DFT (r2SCAN) gives Zr₂AlN MAX phase a minimum site-exchange energy of two unlike atoms of 2.92 eV.
r2SCAN+rVV10 gives Ag2 Ba1 Ge1 S4 (P3₁21, #152) (remark: another defect is cheaper) a minimum site-exchange energy of two unlike atoms of 2.23 eV.
DFT (r2SCAN) gives BaPdSnS4 (I4/mcm) (elements: metals) a minimum site-exchange energy of two unlike atoms of 3.37 eV.
DFT (r2SCAN) predicts that L21 Ru₂TiSn (elements: metals) has a minimum site-exchange energy of two unlike atoms of 1.32 eV.